Calculated properties

With r²SCAN, we obtain for YMg$_{5}$Pd$_{6}$ (space group Cmmm) a net magnetic moment μ of 0.0 μB per atom.
Calculations on rh-In$_{2}$O$_{3}$ with r²SCAN yield a computed lowest direct bandgap of 1.84 eV. In experiments on In2O3 (Ia-3), the band gap is 2.61 eV.